First-principles data

PBEsol ΔSCF on r2SCAN+rVV10 geometries gives a C atom (in a molecule with no bond to the surface; bonded to 3 C and Hf; one of 2 alike) of intact adsorbed Hf(MeCp)2Me(OMe) on (101)-oriented α-cristobalite SiO2 with a single-silanol surface concentration of 4.9 × 10¹⁴ cm⁻² (areal coverage of 0.61 per square nanometer) (remark: its lab check passed, but had no case like this) a core-level C 1s binding energy (from the vacuum level of the adsorbate-free surface, calibrated to one measured line) of 290.22 eV.